| Crystal | Space group | Method | Reflectivity (450 nm) [%] | Reflectivity (550 nm) [%] | Reflectivity (633 nm) [%] | Reflectivity (650 nm) [%] |
|---|---|---|---|---|---|---|
| Sr2Pt3ZnAl4 | P-4m2 | r²SCAN | 64 | 68 | 68 | 68 |
| Sr2Ag2Sn | C2/c | r²SCAN | 54 | 57 | 56 | 56 |
| Y4PtGa12 | Im-3m, No. 229 | r²SCAN | 62 | 60 | 62 | 62 |
| Sr4AlSb4 | P4_2/nmc, No. 137 | r²SCAN+rVV10 | 33 | 29 | 28 | 27 |
| Ba2AgAl4Ge3 | P-4m2 | r²SCAN | 54 | 56 | 51 | 51 |
| Ca2AgZn7 | P-4m2, No. 115 | r²SCAN | 71 | 81 | 84 | 84 |
| Pd3Au4Zn2 | Immm, No. 71 | r²SCAN | 53 | 59 | 64 | 65 |
| Mg6Ni5 | Immm, No. 71 | r²SCAN | 44 | 49 | 63 | 65 |